Simulation summary

gaseous Ta(OH)4, name: tetrahydroxotantalum / G0W0@ωB97X-D3(BJ)//ωB97X-D3(BJ) (remark: not checked against measurements) / binding energy of occupied level 7 (counted from the highest, with levels of like energy grouped) 13.4 eV / binding energy of occupied level 8 (counted from the highest, with levels of like energy grouped) 16.1 eV / binding energy of occupied level 9 (counted from the highest, with levels of like energy grouped) 17.5 eV / binding energy of occupied level 10 (counted from the highest, with levels of like energy grouped) 30.3 eV